Calculated properties

We ran HSE06+D3 on a freestanding sheet of ordered Hf₀.₈Zr₀.₂Se₂ (C2/m) (1-layer) and found that its calculated energy band gap is 1.27 eV.